Calculated properties

CaIn4Pb4 (I4/mmm, #139)
functional: r2SCAN
magnetic moment per atom: 0.00 μ_B/atom

(NH4)3Si4H8Cl3 (P2, #3)
functional: r2SCAN+rVV10
magnetic moment per atom: 0.00 μ_B/atom

Y4PdTe4 (P-43m)
functional: r2SCAN
magnetic moment per atom: 0.00 μ_B/atom

NaBeN (P63/mmc, #194)
functional: r2SCAN
magnetic moment per atom: 0.00 μ_B/atom

La2CO (R-3m)
functional: r2SCAN
magnetic moment per atom: 0.00 μ_B/atom

LiV2ReO9 (P2, #3)
functional: r2SCAN
magnetic moment per atom: 0.00 μ_B/atom

Ti3RhB4 (Pmmm, #47)
functional: r2SCAN
magnetic moment per atom: 0.00 μ_B/atom

LiIrS2 (Pnma)
functional: r2SCAN
magnetic moment per atom: 0.00 μ_B/atom

K2NaBa2Bi3 (I-42m, #121)
functional: r2SCAN+rVV10
magnetic moment per atom: 0.00 μ_B/atom

Mg2AsI (R-3m)
functional: r2SCAN+rVV10
magnetic moment per atom: 0.00 μ_B/atom

CaGa2As2O7 (R32)
functional: HSE06
magnetic moment per atom: 0.00 μ_B/atom

chalcopyrite TlCuSe2
functional: r2SCAN+rVV10
magnetic moment per atom: 0.00 μ_B/atom